First-principles data

Formula, Symmetry, Case, Method, Remark, Result
zincblende gallium arsenide, -, "complex of a nitrogen dopant on an arsenic site and an arsenic vacancy, M_tot = 0 μ_B at q = +3, M_tot = 1 μ_B at q = +2", HISS, "one charge is never the lowest (negative U); such barriers missed their lab check, and real ones can be far lower", "classical hole-capture energy barrier from the crossing of the configuration-coordinate curves, initial charge +2 0.00 eV; activation barrier for capture of a hole at charge +2, Marcus model 0.01 eV"
c-boron nitride, -, "zinc dopant on a boron site, M_tot = 1 μ_B at q = 0, M_tot = 0 μ_B at q = -1", HISS, "from an extrapolated curve; such barriers missed their lab check, and real ones can be far lower", "classical hole-capture energy barrier from the crossing of the configuration-coordinate curves, initial charge -1 0.26 eV"
3C-gallium phosphide, -, "copper dopant on a gallium site, M_tot = 1 μ_B at q = -1, M_tot = 0 μ_B at q = -2", r2SCAN meta-GGA, "from an extrapolated curve; such barriers missed their lab check, and real ones can be far lower", "classical hole-capture energy barrier from the crossing of the configuration-coordinate curves, initial charge -2 0.88 eV"
wurtzite gallium nitride, P63mc, "complex of a fluorine dopant on a nitrogen site and a sulfur dopant on a nitrogen site, total magnetization (μB): 0 for q = +3, 1 for q = +2, metastable minimum for q = +3", r2SCAN meta-GGA, "one charge is never the lowest (negative U); the pair isn't bound at some charges; one vibration describes it poorly; such barriers missed their lab check, and real ones can be far lower", "classical hole-capture energy barrier from the crossing of the configuration-coordinate curves, initial charge +2 0.00 eV"
bixbyite In2O3, Ia-3, "Zn on In's site next to interstitial H, on the In site with 6 O neighbours at a mean 2.19 Å, net spin 1 μB at charge +1 and 0 μB at charge 0, in a metastable form at charge +1", DD-r2SCAN, "the carrier changes its orbital on the way; the host also self-traps holes; from an extrapolated curve; such barriers missed their lab check, and real ones can be far lower", "classical hole-capture energy barrier from the crossing of the configuration-coordinate curves, initial charge 0 0.02 eV"
w-aluminum nitride, -, "carbon dopant on an aluminum site, M_tot = 1 μ_B at q = 0, M_tot = 0 μ_B at q = -1", r2SCAN meta-GGA, "such barriers missed their lab check, and real ones can be far lower", "classical barrier for electron capture at charge state 0 (configuration-coordinate diagram) 0.01 eV; Marcus activation energy for electron capture by the defect in charge state 0 0.01 eV; activation barrier for capture of a hole at charge -1, Marcus model 0.49 eV"
β-gallium(III) oxide, -, "complex of a nitrogen dopant on an oxygen site and a gallium vacancy, with the Ga site 4-coordinated by O (⟨d⟩ = 1.84 Å) and the O site 3-coordinated by Ga (⟨d⟩ = 1.87 Å), net spin moment 0 μ_B at q = +2, 1 μ_B at q = +1", HSE06 hybrid DFT, "one charge is never the lowest (negative U); the same atoms are lower as another defect; it has rearranged away from the named sites; such barriers missed their lab check, and real ones can be far lower", classical barrier for electron capture at charge state +2 (configuration-coordinate diagram) 0.00 eV; Marcus activation energy for electron capture by the defect in charge state +2 0.00 eV
rutile TiO2, P42/mnm, "Hg on Ti's site, net spin 0 μB at charge 0 and 1 μB at charge -1, in a metastable form at charge 0", r2SCAN meta-GGA, "one charge is never the lowest (negative U); depends on the cell's size; from an extrapolated curve; such barriers missed their lab check, and real ones can be far lower", classical barrier for electron capture at charge state 0 (configuration-coordinate diagram) 0.35 eV
4H-silicon carbide, P63mc, "complex of a scandium dopant on a silicon site and a carbon vacancy, hk configuration, C(h) and Si(k) sites, total magnetic moment 0 μ_B for q = -1 and 1 μ_B for q = -2", HISS, "the spin is unsure; a lower electronic state was found; such barriers missed their lab check, and real ones can be far lower", classical barrier for electron capture at charge state -1 (configuration-coordinate diagram) 0.01 eV; Marcus activation energy for electron capture by the defect in charge state -1 0.01 eV
ordered Hf0.5Zr0.5O2, Pc, "rhodium dopant on a hafnium site, M_tot = 0 μ_B at q = -1, M_tot = 1 μ_B at q = -2", r2SCAN meta-GGA, "from an extrapolated curve; such barriers missed their lab check, and real ones can be far lower", classical barrier for electron capture at charge state -1 (configuration-coordinate diagram) 0.02 eV
m-hafnia, -, "complex of a fluorine dopant on an oxygen site and a titanium dopant on a hafnium site, O site type: 3 × Hf at mean 2.08 Å, spin polarization 0 μB at q = +1 and 1 μB at q = 0, metastable minimum used for q = 0", r2SCAN meta-GGA, "from an extrapolated curve; such barriers missed their lab check, and real ones can be far lower", classical barrier for electron capture at charge state +1 (configuration-coordinate diagram) 0.13 eV
alpha-quartz silica, -, "complex of a zirconium dopant on a silicon site and a lithium interstitial defect, M_tot = 0 μ_B at q = +1, M_tot = 1 μ_B at q = 0", DD-r2SCAN, "from an extrapolated curve; such barriers missed their lab check, and real ones can be far lower", classical barrier for electron capture at charge state +1 (configuration-coordinate diagram) 0.54 eV
rhombohedral perovskite LAO, -, "vanadium dopant on an aluminum site, M_tot = 1 μ_B at q = +1, M_tot = 2 μ_B at q = 0", HSE06 hybrid DFT, "such barriers missed their lab check, and real ones can be far lower", "classical barrier for electron capture at charge state +1 (configuration-coordinate diagram) 0.71 eV; Marcus activation energy for electron capture by the defect in charge state +1 0.72 eV; activation barrier for capture of a hole at charge 0, Marcus model 0.69 eV"
m-zirconium dioxide, -, "silver dopant on a zirconium site, M_tot = 1 μ_B at q = 0, M_tot = 0 μ_B at q = -1", HISS, "one charge is never the lowest (negative U); the same atoms are lower as another defect; such barriers missed their lab check, and real ones can be far lower", classical barrier for electron capture at charge state 0 (configuration-coordinate diagram) 1.61 eV; Marcus activation energy for electron capture by the defect in charge state 0 1.45 eV
beta-silicon nitride, -, "complex of an aluminum dopant on a silicon site and an oxygen dopant on a nitrogen site, N site with 3 Si ligands, mean bond length 1.73 Å, net spin moment 1 μB when the charge is -1 and 0 μB when it is -2", HSE06 hybrid DFT, "one charge is never the lowest (negative U); the pair isn't bound at some charges; from an extrapolated curve; such barriers missed their lab check, and real ones can be far lower", "classical hole-capture energy barrier from the crossing of the configuration-coordinate curves, initial charge -2 2.37 eV"
zircon-type hafnium silicate, -, "manganese dopant on a hafnium site, M_tot = 3 μ_B at q = 0, M_tot = 4 μ_B at q = -1", HISS, "from an extrapolated curve; such barriers missed their lab check, and real ones can be far lower", "classical hole-capture energy barrier from the crossing of the configuration-coordinate curves, initial charge -1 0.01 eV"
diamond-cubic Ge, Fd-3m, "Al on Ge's site next to In on Ge's site, net spin 1 μB at charge -1 and 0 μB at charge -2", HSE06 hybrid DFT, "the pair isn't bound at some charges; from an extrapolated curve; such barriers missed their lab check, and real ones can be far lower", "classical hole-capture energy barrier from the crossing of the configuration-coordinate curves, initial charge -2 0.24 eV"
sapphire (aluminum oxide), -, "complex of a zinc dopant on an aluminum site and a hydrogen interstitial defect, M_tot = 1 μ_B at q = -1, M_tot = 0 μ_B at q = -2", DD-r2SCAN, "one charge is never the lowest (negative U); the pair isn't bound at some charges; such barriers missed their lab check, and real ones can be far lower", "classical barrier for electron capture at charge state -1 (configuration-coordinate diagram) 0.29 eV; Marcus activation energy for electron capture by the defect in charge state -1 0.26 eV; activation barrier for capture of a hole at charge -2, Marcus model 1.89 eV"
silicon-I, -, "complex of a substitutional bismuth impurity and a substitutional bismuth impurity, M_tot = 1 μ_B at q = +1, M_tot = 0 μ_B at q = 0", HSE06 hybrid DFT, "one charge is never the lowest (negative U); it has rearranged away from the named sites; the pair isn't bound at some charges; one vibration describes it poorly; from an extrapolated curve; such barriers missed their lab check, and real ones can be far lower", "classical barrier for electron capture at charge state +1 (configuration-coordinate diagram) 0.00 eV; Marcus activation energy for electron capture by the defect in charge state +1 0.00 eV; activation barrier for capture of a hole at charge 0, Marcus model 0.14 eV"
hexagonal lanthana, -, "strontium dopant on a lanthanum site, M_tot = 2 μ_B at q = +1, M_tot = 1 μ_B at q = 0", HSE06 hybrid DFT, "the same atoms are lower as another defect; the host also self-traps holes; from an extrapolated curve; such barriers missed their lab check, and real ones can be far lower", "classical hole-capture energy barrier from the crossing of the configuration-coordinate curves, initial charge 0 0.09 eV; activation barrier for capture of a hole at charge 0, Marcus model 0.10 eV"
alpha-quartz germania, -, "aluminum dopant on a germanium site, total magnetization (μB): 2 for q = +1, 1 for q = 0, metastable minimum for q = +1", HSE06 hybrid DFT, "a real capture probably passes through an excited state; from an extrapolated curve; such barriers missed their lab check, and real ones can be far lower", "classical hole-capture energy barrier from the crossing of the configuration-coordinate curves, initial charge 0 0.07 eV; activation barrier for capture of a hole at charge 0, Marcus model 0.07 eV"
wurtzite zinc oxide, -, "complex of a silver dopant on a zinc site and an oxygen vacancy, M_tot = 1 μ_B at q = +2, M_tot = 0 μ_B at q = +1", HISS, "such barriers missed their lab check, and real ones can be far lower", "classical barrier for electron capture at charge state +2 (configuration-coordinate diagram) 1.49 eV; Marcus activation energy for electron capture by the defect in charge state +2 0.85 eV; classical hole-capture energy barrier from the crossing of the configuration-coordinate curves, initial charge +1 0.04 eV; activation barrier for capture of a hole at charge +1, Marcus model 0.04 eV"
cubic yttria, Ia-3, "iron dopant on an yttrium site, Y site with 6 O ligands, mean bond length 2.28 Å, net spin moment 5 μB when the charge is 0 and 4 μB when it is -1", HSE06 hybrid DFT, "such barriers missed their lab check, and real ones can be far lower", classical barrier for electron capture at charge state 0 (configuration-coordinate diagram) 0.29 eV; Marcus activation energy for electron capture by the defect in charge state 0 0.26 eV
cassiterite (tin dioxide), -, "sulfur dopant on an oxygen site, M_tot = 1 μ_B at q = +1, M_tot = 0 μ_B at q = 0", r2SCAN meta-GGA, "one charge is never the lowest (negative U); such barriers missed their lab check, and real ones can be far lower", classical barrier for electron capture at charge state +1 (configuration-coordinate diagram) 0.15 eV